DFT results

Within ωB97X-D3(BJ), gaseous Au(CO) (name: carbonylgold) is found to have an E$_{ZPE}$ of 0.164 eV.

Within r²SCAN on r²SCAN+rVV10 geometries, one N2 molecule in a-SiO$_{2}$ after densification (lowest-energy site in one cell, centered 2.47 Å from the nearest atom of the pristine glass, shortest contact N–O 2.67 Å) (remark: not checked against measurements; the glass is a bond-switching model) is found to have an insertion energy (from the gas phase, negative when bound) of 0.57 eV.

Within B3LYP-D4/C-PCM, the first transition state in the aqueous cleavage of the Si-Ge bond of Si(SiH3)2(OH)-GeH3 (a cluster model of SiGe) by F⁻ (3 further explicit waters, etchant at 1 mol/L, associative path; at this point: Si-F forms) is found to have an interatomic distance r(Si-Ge) for the bond to the departing group of 2.432 Å, a modulus of the imaginary frequency ω$_{i}$ of 104 cm-1, a length of the forming Si–F bond of 2.232 Å and a ∠(forming bond, bond to LG) of 176 deg.

Within r²SCAN on r²SCAN+rVV10 geometries, a C atom (in C9H24HfN3; bonded to 3 H and C; one of 3 alike) of the adsorbed product of the step N-H* + Hf(NEtMe)4 → N-Hf(NEtMe)3* + HNEtMe on AlN(10$\bar{1}$0) with one NH$_{2}$ adsorbed at each top-layer Al site and one H at each top-layer N site (surface concentration Γ = 1.08 nm⁻²) (remark: the product may have lower forms) is found to have a ground-state Bader charge of C of 0.00 e, a Q$_{Bader}$ of C (final state, incl. core-hole charge) of -1.12 e, an adsorbate Bader electron gain in the core-hole state (overstates charge transfer) of 0.11 and a max–min spread in initial-state C 1s chemical shifts among like atoms of 0.14 eV.

Within r²SCAN-D4/SMD//B3LYP-D4, the silicon nitride wet-etch step in which aqueous HF with acetic acid breaks the Si-N bond of the model cluster Si(OH)$_{3}$-NHSiH$_{3}$ (3 additional explicit water molecules, 1 M preassociated etchant, associative pathway) (remark: this method missed its lab check; the change with temperature is unreliable; ωB97M-V's Si-N barriers are far below those from measured etch rates) is found to have a log10 of the per-bond transition state theory rate in s⁻¹ at 80 °C with 1 M preformed etchant complex of 6.8.

Cr on Hf's site in monoclinic HfO2 (P21/c) (net spin 3 μB at charge -1 and 4 μB at charge -2) was studied in DFT (r2SCAN) (remark: such energies were too low in their lab check), where its vertical photoionization energy for electron emission from charge state -2 equals 2.55 eV.

Within r²SCAN+rVV10, a top Hf atom (originally bonded to already come out onto the surface, 6.3 Å from its site, and has 6 F) carrying 2 PMe3 on fluorinated ($\bar{1}$11) surface of monoclinic HfO$_{2}$ with 18.3 F atoms per nm² (rebuilt surface, 1.31 nm² simulation cell) (remark: a state may be metastable; the surface has many rebuilt forms, and lower ones may exist; the surface is metastable, as it has a lower form) is found to have a Bader charge of the Hf atom of 2.69 e, a sum of the Bader charges of the ligands of 0.46 e, a Δz of the Hf atom (positive outward) of -0.09 Å, a d$_{min}$(Hf–surface) of 2.12 Å and a N$_{b}$(Hf–surface), remaining of 3.

A substitutional nitrogen atom complexed with the oxygen interstitial in Si-I (charge 0, spin 1/2, about C1 symmetry, nucleus: Si with 4 Si at 2.35 to 2.36 Å, 3.74 Å from the atom with the most spin) was studied in DD-PBE0 on HSE06 geometries (remark: the isotropic part lacks core polarization), where its isotropic HFCC of ²⁹Si equals -31.7 MHz and its A$_{dip}$(²⁹Si) (A∥ = A$_{iso}$ + 2A_dip) equals -4.05 MHz.

Within r²SCAN+rVV10//rev-vdW-DF2, the Al(CH$_{2}$CHCH$_{2}$)(C$_{2}$H$_{5}$)$_{2}$* fragmentation step giving Al(CH$_{2}$CHCH$_{2}$)(C$_{2}$H$_{5}$)* + C$_{2}$H$_{5}$* on a NiAl(110) slab with an Al/Ni mixed termination (remark: this method puts whole depositions too far uphill) is found to have an energy of reaction with all species adsorbed separately of 0.24 eV.

Within DFT (r2SCAN), H_i in a-In-Sn-O (In:Sn = 9:1) (charge state q = -1, hydroxyl with r(O–In) = 2.14, 2.17, 2.63 Å and r(H···O) = 2.32 Å to the next O) (remark: a learned potential made the glass; this method's wavenumbers just missed their lab check) is found to have a harmonic wavenumber of the O–H stretching mode of 3741 cm-1, an O–H distance of 0.966 Å and a net charge on H by Bader partitioning of 0.58 e.

Within optB88-vdW//rev-vdW-DF2, Mo((CH3)3CNH2)(NH2) adsorbed on Mo/N-terminated β-Mo2N(001) (remark: the same calculation in rev-vdW-DF2 missed its lab check) is found to have a ΔE$_{form}$ (ref. Mo(s), CH$_{4}$(g), NH$_{3}$(g), H$_{2}$(g)) of 1.29 eV.

Within r²SCAN+rVV10, benzotriazole adsorbed on clean (110) facet of Mo (1.12 nm² of surface per supercell) is found to have a shortest carbon–molybdenum distance, from the molecule to the surface of 2.19 Å, a shortest nitrogen–molybdenum distance, from the molecule to the surface of 2.18 Å, a largest adsorption-induced N–N bond stretch in the molecule of 11 % and a total Bader charge of the adsorbed molecule of -1.73 e.

CH$_{3}$CH$_{2}$CH$_{2}$C on Ru(0001) was studied in rev-vdW-DF2 (remark: this method missed its lab check), where its formation energy (reference species: CH$_{4}$(g), H$_{2}$(g)) equals 1.89 eV.

the gas-phase dissociative ionization e⁻ + SiH3(StBu) → SiH3 + StBu⁺ (rearranged) + 2 e⁻ was studied in B2GP-PLYP-D3(BJ)//ωB97X-D3(BJ) (remark: not checked against measurements), where its thermochemical reaction threshold ΔE(0 K) equals 9.91 eV.

The metal with the most spin at an O vacancy holding one H (charge 0; with one electron trapped on metals) in non-crystalline In-Zn oxide of metal composition In:Zn = 1:2 was studied in DFT (r2SCAN) (remark: not checked against measurements; a learned potential made the glass; this method's Ga and In couplings were 30 to 70% too small in two measured radicals; the isotropic part lacks core polarization; such forms are almost never the stable ones; some sites may ionize in a larger cell), where its isotropic ¹¹⁵In hyperfine coupling (mean over 4 sites where that is In) equals 2799 MHz, its isotropic ¹¹⁵In HFCC (minimum over 4 sites with In as that atom) equals 1756 MHz, its isotropic hyperfine coupling constant (hfcc) of indium-115, maximum for the 4 sites in which that atom is indium equals 5342 MHz and its scatter (1σ) of the isotropic ¹¹⁵In hyperfine coupling (over 4 sites where that is In) equals 1714 MHz.

Within DFT (r2SCAN), a Ga atom (bonded to 4 O; 2.89 Å from the defect) at an O vacancy (charge +2; the missing O was bonded to 2 In, 1 Ga and 1 Zn; nearest metals In at 2.3 Å, In at 2.3 Å, Zn at 2.5 Å, Ga at 2.9 Å and Ga at 3.2 Å) in InGaZnO$_{4}$ in the amorphous state (remark: such values missed their lab check; a learned potential made the glass) is found to have a C_Q (e²qQ/h) of ⁷¹Ga of 28.2 MHz and an asymmetry parameter of the nuclear quadrupole interaction of 0.69.

Within HSE06 on r²SCAN+rVV10 geometries, polar orthorhombic (Pca21) HfO2 with La on 12.5% of the cation sites, Ti on 6.25% of the cation sites and compensating vacancies on 3.12% of the O sites (stress-free, one quasi-random Hf26La4Ti2O62 cell, uniform polarization reversal with the polar and spacer layers swapping roles) (remark: not checked against measurements; the polar phase is strongly distorted; probably an upper bound; the band's highest image may be no saddle) is found to have a polarization reversal barrier of 27.3 meV per formula unit.

Within RPBE//rev-vdW-DF2, the reaction CH3NH* → CH2NH* + H* on Sc/Si-terminated ScSi(010) (axes c < a < b) (remark: not checked against measurements) is found to have an energy of reaction with all species adsorbed separately of 0.72 eV.

Within detailed balance with unit sticking on r²SCAN+rVV10//rev-vdW-DF2, RhH(PF3)4 adsorbed on Rh(111) (remark: the same calculation in rev-vdW-DF2 missed its lab check on binding energies; an adsorbed state has a lower form, perhaps behind a barrier; the slab's lower magnetic state isn't used) is found to have a log10 of the rate constant for desorption in s⁻¹ at 200 °C of -3.6, a log10 of the rate constant for desorption in s⁻¹ at 300 °C of 0.4 and a log10 of the rate constant for desorption in s⁻¹ at 400 °C of 3.2.

Within DFT (r2SCAN), a Zn atom (bonded to 4 O; 3.92 Å from the defect) at an O vacancy holding one H (charge +1; as H on metal; the missing O was bonded to 1 Ga and 2 Zn; nearest metals Ga at 1.9 Å, Zn at 2.0 Å, Zn at 2.6 Å, Zn at 2.8 Å and Zn at 2.9 Å) in amorphous Ga-Zn oxide (Ga:Zn = 1:5) (remark: such values missed their lab check; a learned potential made the glass; includes a lasting rearrangement of the glass) is found to have a ⁶⁷Zn quadrupolar coupling constant C_Q of -9.6 MHz and an asymmetry parameter of the nuclear quadrupole interaction of 0.57.

Magnesium replacing arsenic in As$_{2}$Se$_{3}$ (C2/m) (at the 4i position with 6 Se nearest neighbours at 2.68 Å on average) was studied in r²SCAN+rVV10, where its Q$_{Bader}$(Mg), q = -1 equals 1.67 e.

Within PBEsol ΔSCF on r²SCAN+rVV10 geometries, a surface Zr atom (bonded to 6 O, and to Cl of the adsorbate; 1.5 Å below the adsorbate-free surface's top heavy atom) beside reacted SiH2Cl2 (split into SiH2 (on O) and 2 × Cl (on Zr)) on hydroxylated monoclinic ZrO$_{2}$ ($\bar{1}$11) facet with 4.5 μ-OH groups per nm² (surface concentration Γ = 0.75 nm⁻²) (remark: its lab check passed, but had no case like this; its calibration, in a metal, may not carry over; other products may be lower; less sure for a transition metal in a compound) is found to have a Zr 3d5/2 core ionization energy (relative to the vacuum level of the surface with no adsorbate, calibrated using one experimental peak) of 185.58 eV.

The reaction 1/2 F2(g) → F(surface) on initially bare CoSi2(111), ending in a Si-Co-Si trilayer, after adsorbing 12.8 F per nm² (periodic surface cell, 1.10 nm² in area) was studied in rev-vdW-DF2//r²SCAN+rVV10 (remark: not checked against measurements; a rebuilt layer, which a real surface needn't reach), where its ΔE$_{r}$ averaged over coverage from 0 to this value equals -4.01 eV and its average reaction energy from 8.2 per nm² to this coverage equals -3.83 eV.

Within harmonic transition-state theory on rev-vdW-DF2, the reaction Ta(CH3O)2(NH)* → Ta(CH3OH)(CH3O)N* on N-terminated ε-TaN(10-11) (remark: this method missed its lab check on barriers) is found to have a decadic logarithm of the forward rate coefficient in s⁻¹ at 200 °C of -5.3, a decadic logarithm of the forward rate coefficient in s⁻¹ at 300 °C of -2.2, a decadic logarithm of the forward rate coefficient in s⁻¹ at 400 °C of 0.0 and a log10(k_−1/s⁻¹), reverse step, T = 300 °C of 10.0.

gaseous Ti(O)H2 (name: dihydridooxotitanium) was studied in binary-encounter-Bethe (BEB) theory on Hartree-Fock orbitals with an ωB97M-V threshold (remark: not checked against measurements; Hartree-Fock's electronic state may differ from DFT's), where its total electron-impact ionization cross section at 12 eV equals 0.153 Å², its total electron-impact ionization cross section at 15 eV equals 0.937 Å², its total electron-impact ionization cross section at 20 eV equals 2.44 Å², its total electron-impact ionization cross section at 30 eV equals 4.25 Å², its total electron-impact ionization cross section at 50 eV equals 5.57 Å² and its total electron-impact ionization cross section at 70 eV equals 5.88 Å².

the gas-phase dissociative electron attachment e⁻ + NHMe → CH2=NH + H⁻ (parent molecule: methylaminyl radical) was studied in PBE0-D3(BJ)//ωB97X-D3(BJ) (remark: not checked against measurements), where its thermochemical reaction threshold ΔE(0 K) equals 0.87 eV.

the gas-phase dissociative ionization e⁻ + AlMe2(StBu) → AlMe(StBu) + CH3⁺ + 2 e⁻ was studied in B2GP-PLYP-D3(BJ)//ωB97X-D3(BJ) (remark: not checked against measurements), where its thermochemical reaction threshold ΔE(0 K) equals 13.16 eV.

The reaction SiMe3(NMe2) → SiC4H12N* + CH3* (SiMe3(NMe2) = (dimethylamino)trimethylsilane) on bare amorphous Al2O3 (1.11 nm² cell) was studied in r²SCAN+rVV10 (remark: one patch of a glass that a learned potential made), where its length of the Si-O bond created by the reaction, measured in the product equals 1.66 Å.

the splitting of a free IrO$_{2}$H molecule into neutral Ir(O)H and O fragments was studied in r²SCAN-D4//ωB97X-D3(BJ) (remark: not checked against measurements), where its bond dissociation energy (BDE) at 0 K equals 6.13 eV.

Within r²SCAN+rVV10, C (P6$_{3}$/mmc) (graphitic phase, under uniaxial tensile stress along [10$\bar{1}$0]) is found to have an ε$_{trans}$ along [$\bar{1}$2$\bar{1}$0] at ε$_{axial}$ = +15% of -1.4 %, an ε$_{trans}$ along [$\bar{1}$2$\bar{1}$0] at ε$_{axial}$ = +17.5% of -1.4 %, an ε$_{trans}$ along [$\bar{1}$2$\bar{1}$0] at ε$_{axial}$ = +20% of -1.4 %, an ε$_{trans}$ along [$\bar{1}$2$\bar{1}$0] at ε$_{axial}$ = +22.5% of -1.4 % and an ε$_{trans}$ along [$\bar{1}$2$\bar{1}$0] at ε$_{axial}$ = +25% of -1.0 %.

gaseous HfCl2(OiPr)⁺ (singlet, cation of: dichloro(isopropoxo)hafnium) was studied in ωB97X-D3(BJ), where its Hf Hirshfeld charge equals 1.11 e, its Hirshfeld net atomic charge on each chlorine equals -0.08 e and its OiPr Hirshfeld charge equals 0.05 e.

Within hybrid DFT (HSE06), In-substituted wurtzite GaN (8.33% cation-site substitution) (fully relaxed Ga$_{44}$In$_{4}$N$_{48}$ supercell, one special quasi-random structure) (remark: not checked against measurements) is found to have a longitudinal acoustic velocity along c (open circuit) of 7.90 km s⁻¹.